Simulation summary

r²SCAN on HSE06 geometries gives Sn on Ga's site next to interstitial F in wurtzite GaN in P63mc (charge +1, spin 1/2, about C1 symmetry, nucleus: Ga with 4 N at 1.94 to 1.95 Å, 1.95 Å from the atom with the most spin) a C<sub>Q</sub>(⁶⁹Ga) of 16.2 MHz and a ∫(ρ↑ − ρ↓) dV over the atom's Voronoi cell of -0.008 electrons.